Computed values

| formula | symmetry | case | method | smallest-magnitude principal component of the carbon-13 HFC tensor [MHz] | ¹³C hyperfine tensor eigenvalue with the second-largest absolute value [MHz] | principal ¹³C hyperfine coupling constant of largest magnitude [MHz] | core spin-polarisation contribution to the ¹³C Fermi contact term [MHz] |
|---|---|---|---|---|---|---|---|
| C | Fd3̄m | Ga_{C}, charge 0, spin 1/2, about C3v symmetry, nucleus: C with 3 C at 1.49 to 1.50 Å and 1 Ga at 1.86 Å, with the most spin | HSE06 | 4.44 | 4.44 | 133 | -50.4 |